At the vdW-DF level, a (11-20)-oriented Na2 Se4 Ta1 V1 surface (P-6m2) (t_film = 8.6 Å) shows a highest spin moment of any atom of 2.515 μB.

At the LDA level, neutral antimony on the arsenic site (Sb_As) (site 5 of 5) in ordered In0.75Ga0.25As0.625Sb0.375 (Cm) (relative to the pure elements, supercell of 32 atoms) (remark: doubtful: it includes the strain energy of another functional's geometry) shows a formation energy of 0.22 eV.

At the PBEsol level, Ta2Co3Ni3Al4 (I4/mmm) shows a calculated Eg of 0.00 eV.

At the HSE06+D3 level, In1 Sb1 Se1 (Pm) shows an average electron effective mass of 0.34 mₑ.

According to v2-sregTM, the (100) surface of SrAgAl2Si (Imm2) (4.2 Å film) has a N(E) within ~0.2 eV of EF of 0.458 states/eV per atom.

According to GAM, a (001)-oriented Ge3 Te4 surface (C2/m) (t_film = 12.4 Å) has an E_vac − EF of 4.66 eV.

At the r2SCAN level, PrAu2Si2 (I4/mmm) shows a net magnetization of 0.45 μB/atom.

At the LDA level, Pt2 Ta5 Ti1 (P-4m2) shows a formation energy from the elements of -0.51 eV/atom.

According to HSE06, a (100)-oriented Ag1 Ba1 Ga1 Ge2 surface (I-4m2) (t_film = 9.2 Å) (remark: doubtful: it includes the strain energy of another functional's geometry) has a surface energy σ of 0.64 J/m^2.

According to PBEsol+DMFT, neutral cobalt on the ruthenium site (Co_Ru) in Al1 C1 Co2 Ru1 (P4/mmm) (supercell of 30 atoms) has a largest paramagnetic-state d-shell local moment at long times of 0.308 μB and a max. instantaneous d moment of 1.486 μB.

According to PBEsol, the (100) surface of Pd3InSn2 (Cmcm) (12.2 Å film) has a N(E) within ~0.2 eV of EF of 0.478 states/eV per atom.

At the B1WC level, Cd substituting for Ge (5-fold site) in CaGe2O5 (Pbam) (1 in 8) shows a calculated widest DOS gap near the Fermi level EF of 2.836 eV and a calculated occupied-unoccupied gap of 1.321 eV.